Calculated properties

Calculations on an In atom (bonded to 4 O and 1 H; to 5 O without the defect; 1.95 Å from the defect) at an O vacancy holding two H (charge 0; as two H on metals; the missing O was bonded to 2 In and 2 Ga; nearest metals Ga at 2.0 Å, Ga at 2.0 Å, In at 2.6 Å, In at 2.6 Å and Ga at 3.5 Å) in amorphous oxide of In and Ga in the atomic ratio 2:1 with LAK on r2SCAN geometries (remark: such values missed their lab check, which had only other elements; a learned potential made the glass) yield a quadrupole coupling C_Q of ¹¹⁵In of -266 MHz. Calculations on an In atom (bonded to 6 O at 2.02 to 2.60 Å) in amorphous InGaZnO_x (In/Ga/Zn molar ratio 3/2/1) (defect-free, quenched sample 8) with HSE06 on r2SCAN geometries (remark: such values missed their lab check, which had only other elements; a learned potential made the glass) yield a quadrupole coupling C_Q of ¹¹⁵In of 331 MHz. Calculations on an In atom (bonded to 5 O; to 6 O without the defect; 3.77 Å from the defect) at an O vacancy (charge +2; the missing O was bonded to 4 In; nearest metals In at 2.2 Å, In at 2.4 Å, In at 2.7 Å, In at 2.7 Å and In at 3.3 Å) in amorphous oxide of In and Ga in the atomic ratio 3:1 with LAK on r2SCAN geometries (remark: such values missed their lab check, which had only other elements; a learned potential made the glass; includes a lasting rearrangement of the glass) yield a quadrupole coupling C_Q of ¹¹⁵In of -172 MHz. Calculations on an In atom (bonded to 6 O at 2.08 to 2.35 Å) in amorphous InGaZnO_x (In/Ga/Zn molar ratio 3/1/1) (defect-free, quenched sample 7) with HSE06 on r2SCAN geometries (remark: such values missed their lab check, which had only other elements; a learned potential made the glass) yield a quadrupole coupling C_Q of ¹¹⁵In of 150 MHz. Calculations on an In atom (with a share of the trapped electrons; neighbours O at 2.09, 2.18, 2.38 and 2.40 Å; nearest metal Zn at 2.88 Å; 1.54 Å from the defect) at an O vacancy (charge 0; the missing O was bonded to 1 In, 1 Ga and 2 Zn; nearest metals In at 1.5 Å, Zn at 1.8 Å, Ga at 2.0 Å, Zn at 2.5 Å and Ga at 3.6 Å) in amorphous InGaZnO_x (In/Ga/Zn molar ratio 1/3/2) with LAK on r2SCAN geometries (remark: such values missed their lab check, which had only other elements; a learned potential made the glass) yield a quadrupole coupling C_Q of ¹¹⁵In of 300 MHz and a field-gradient asymmetry η of 0.80. Calculations on an In atom (bonded to 6 O at 2.11 to 2.39 Å) in amorphous form of In2O3 (defect-free, quenched sample 5) with r2SCAN (remark: such values missed their lab check, which had only other elements; a learned potential made the glass) yield a quadrupole coupling C_Q of ¹¹⁵In of -112 MHz and a field-gradient asymmetry η of 0.45. With HSE06 on r2SCAN geometries, we obtain for an In atom (bonded to 5 O and 1 H; to 5 O without the defect; 2.29 Å from the defect) at an O vacancy holding one H (charge -1; as H on metal; the missing O was bonded to 3 In; nearest metals In at 2.0 Å, In at 2.1 Å, In at 2.3 Å, In at 3.1 Å and In at 3.3 Å) in amorphous InGaZnO_x (In/Ga/Zn molar ratio 4/1/1) (remark: such values missed their lab check, which had only other elements; a learned potential made the glass; metals trap two of the electrons, and in HSE06 such forms are almost never as stable as charge +1; includes a lasting rearrangement of the glass) a quadrupole coupling C_Q of ¹¹⁵In of 234 MHz. Calculations on an In atom (neighbours O at 2.08, 2.10, 2.21, 2.22, 2.30 and 2.33 Å; nearest metal Zn at 2.97 Å; 2.53 Å from the defect) at an O vacancy (charge +2; the missing O was bonded to 3 In and 1 Zn; nearest metals In at 2.0 Å, Zn at 2.4 Å, In at 2.5 Å, In at 2.6 Å and Zn at 3.2 Å) in amorphous oxide of In and Zn in the atomic ratio 2:1 with HSE06 on r2SCAN geometries (remark: such values missed their lab check, which had only other elements; a learned potential made the glass; the sign means little, as η is near 1) yield a quadrupole coupling C_Q of ¹¹⁵In of -186 MHz and a field-gradient asymmetry η of 1.